| Compound | Space group | System | Theory | Remark | Result |
|---|---|---|---|---|---|
| monoclinic ordered HfPtSe₁.₅Te₂.₅ | Cm, No. 8 | - | r2SCAN+rVV10 | - | density of states within about 0.4 eV of the Fermi level 0.178 states/eV per atom |
| hexagonal Co₆MnP₄ | P6̄m2, No. 187 | - | PBEsol | - | energy of formation -0.66 eV/atom |
| triclinic Bi₂Pb₃S₆ | P1̄, No. 2 | neutral S-site vacancy (site 1 of 7), 44-site supercell, all Δμ = 0 relative to the elemental phases | r2SCAN | - | defect formation energy 2.36 eV |
| triclinic GaV₈C₄ | P1̄, No. 2 | - | LDA | - | density of states within about 0.4 eV of the Fermi level 0.713 states/eV per atom |
| MoZnInF6 | P312 | (11-20) surface, 11.0 Å film | PBEsol | - | largest spin moment on one atom 1.884 μB |
| monoclinic Bi₂RuCaO₈ | P2/m, No. 10 | neutral Ca-on-Bi antisite defect, cell size N_atoms = 24 | SOGGA | - | density of states within about 0.4 eV of the Fermi level 0.361 states/eV per atom |
| monoclinic Ga₅N₂As₃ | C2, No. 5 | neutral Ga self-interstitial, cell size N_atoms = 30 | HSE06 | - | theoretical widest gap near the Fermi level 0.331 eV; theoretical gap between filled and empty levels 0.000 eV |
| orthorhombic Zr₄CO | Pnc2, No. 30 | neutral Zr self-interstitial, 24-site supercell, all Δμ = 0 relative to the elemental phases | r2SCAN | - | defect formation energy 5.13 eV |
| triclinic Ca₂PbSrBa₄Se₆S₂ | P1, No. 1 | - | SCAN0 | - | theoretical band gap 3.60 eV |
| MoP2 | Cmc21 | Zr substituting for Mo, 1 in 12 | r2SCAN+D3(BJ)-ATM | - | density of states within about 0.4 eV of the Fermi level 0.200 states/eV per atom |
| tetragonal Zn₂Ag₅Ca₂ | P4/mmm, No. 123 | Au-on-Zn substitution, 1 in every 8 substituted | r2SCAN | - | density of states within about 0.4 eV of the Fermi level 0.364 states/eV per atom |
| monoclinic Be₄SbAsN₆ | Cm, No. 8 | - | r2SCANh | - | volume 9.1 Å³/atom |
| tetragonal Co₂RhNb₂ | P4/mbm, No. 127 | Ag-on-Rh substitution, 1 in every 6 substituted | rev-vdW-DF2 | doubtful: it includes the strain energy of another functional's geometry | substitution energy 1.03 eV |
| monoclinic HgAg₂SiS₃Te | Cm, No. 8 | - | r2SCAN | - | mean electron mass 0.17 m_e |
| (110)-oriented tetragonal CuMo₄Nb₅ surface | P4/mmm, No. 123 | 9.1 Å thick film | MACE-MPA-0 (machine-learned potential) | - | surface energy 2.32 J/m2 |
| monoclinic ordered LaPdAl₀.₅Ga₁.₅Ge | C2, No. 5 | - | PBEsol | doubtful: it relaxed to a cell whose proportions differ from the given one's by over 8% | energy of formation -0.75 eV/atom |